Within DD-r2SCANH, I2Br (No. 5) (+0.5% [100] uniaxial strain) (remark: doubtful: differences from other cells or methods may come from unequal k-meshes, smearings or other settings) is found to have a theoretical direct gap E_g,dir of 2.506 eV.
Within r2SCANh, α-HgS ((11-20) plane strained biaxially by +1.5%, remaining dimensions unchanged) is found to have a theoretical direct gap E_g,dir of 2.659 eV. Experiment gives unstrained HgS (α (cinnabar, hexagonal), P3121) a band gap of 2.0 eV.
Within GW (G0W0 from HSE06), InAl4PSb4 (No. 82) is found to have a theoretical direct gap E_g,dir of 2.164 eV.
Within HSE06, NaGaCl3Br (No. 8) (-3.6% [010] uniaxial strain) is found to have a theoretical direct gap E_g,dir of 5.328 eV.
Within HSE06+D3(BJ), CCl3F3Ge (No. 12) is found to have a theoretical direct gap E_g,dir of 6.285 eV.
Within evGW0@r2SCAN, Y2InGaAl3N7 (No. 8) is found to have a theoretical direct gap E_g,dir of 3.026 eV.
Within sX-LDA, MgSnSi2O7 (No. 5) (using the MgTiSi2O7 cell parameters) is found to have a theoretical direct gap E_g,dir of 5.700 eV and an optical transition energy (median) of 13.87 eV.
CS2 (No. 167) was studied in SCAN+rVV10, where its theoretical direct gap E_g,dir equals 3.250 eV.